First-principles data

| crystal | symmetry | system | method | remark | highest optical phonon frequency at Γ [cm⁻¹] |
|---|---|---|---|---|---|
| TiIr3 | Pm-3m | on the lattice of TiNi3 | r2SCAN | without LO-TO splitting | 364 |
| La3FeSb | P4mm | - | PBEsol | without LO-TO splitting | 133 |
| AgCuAl2O4 (silver copper aluminum oxide) | P-6m2 | - | r2SCAN | without LO-TO splitting | 835 |
| Sn2Si3C4Ge | R3m | at 4.5 GPa | PBEsol | without LO-TO splitting | 843 |